First-principles data

Ta₃Al in P4/mmm / PBEsol / bulk modulus B_0 188 GPa
Ta₅Nb₄ in Fmmm / PBEsol / bulk modulus B_0 196 GPa
MgNi₆As₄ in P-6m2 / PET-OMat-S (machine-learned potential) / bulk modulus B_0 136 GPa
RbLiCoSe₂ in I-4m2 / SevenNet-0 (machine-learned potential) (remark: not the ground state) / bulk modulus B_0 21 GPa
MgScPdNi in F-43m / PBEsol / bulk modulus B_0 111 GPa
WPSe₅ in C2/c / PET-MAD-S 1.6 (machine-learned potential) / bulk modulus B_0 42 GPa
Ga2BP2As in I-4m2, on the lattice of Al2BP2As / r²SCAN / bulk modulus B_0 96 GPa
Sr₂InBi₅ in I4/mmm, in the unit cell of Ca₂InBi₅ / r²SCAN / bulk modulus B_0 53 GPa
UIrSb in F-43m / r²SCAN / bulk modulus B_0 132 GPa
CaYCo₂Si in Imm2, in the unit cell of CaYCo₂Ga / PBEsol / bulk modulus B_0 75 GPa
Ca2MnS3 in P-3m1, on the lattice of Ca2MgS3 / r²SCAN / bulk modulus B_0 68 GPa
Cs₂AgAuSe₂ in P-6m2 / PBEsol / bulk modulus B_0 34 GPa
TaNi₇ in P-6m2 / r²SCAN / bulk modulus B_0 233 GPa
Zr₂Pd₂Sn in P4/mbm / PBEsol / bulk modulus B_0 147 GPa
ordered SrCuCrTe₀.₅S₂.₅ in Pm, in the unit cell of Ba₂Cu₂Cr₂TeS₅ / PET-OMat-S (machine-learned potential) / bulk modulus B_0 38 GPa
Gd2Cu2In in P4/mbm / PBEsol / bulk modulus B_0 76 GPa
CoAl₅ in P-3m1 / PET-OMat-S (machine-learned potential) / bulk modulus B_0 93 GPa
Tl₂Al₃P₃S₃ in Pmm2 / PET-OMat-S (machine-learned potential) / bulk modulus B_0 39 GPa
Ba2MnTeO6 in Fm-3m / PET-OMat-S (machine-learned potential) / bulk modulus B_0 113 GPa
NbZr2C2 in Immm / PBEsol / bulk modulus B_0 188 GPa
TiV₅W₂ in I4/mmm / PBEsol / bulk modulus B_0 214 GPa
WCu₃ in Immm / EAM (force field) / bulk modulus B_0 150 GPa
ZrGaAl₂ in P4/mmm / HSE06 / bulk modulus B_0 106 GPa
Hf₅MoRu₄ in P4/mmm / PBEsol / bulk modulus B_0 204 GPa